boron antimonide (BSb), nanosheet, +1.2% biaxial strain in its plane by PBE+D3(BJ) → ionization potential (IP) 4.6 eV
ZnAl2S4, sheet by PBE+D3 → ionization potential (IP) 5.1 eV